transition-state theory on HSE06-D3(BJ)//r2SCAN+rVV10 predicts that dimethylbis(methylcyclopentadienyl)hafnium adsorbed on a full inhibitor layer of (dimethylamino)trimethylsilane (bound by SiMe3(NMe2) + H* → SiC3H9* + C2H7N; 2.8 per nm²) on amorphous SiO2 with 4.1×10¹⁴ OH/cm² (surface cell area 1.45 nm²) (remark: not checked against measurements; one patch of a glass that a learned potential made; the slab has a lower form; with estimated vibrations) has a log10 k_des (k_des in s⁻¹) for desorption of the intact molecule at 150 °C of 11.1 and a log10 k_des (k_des in s⁻¹) for desorption of the intact molecule at 250 °C of 12.5.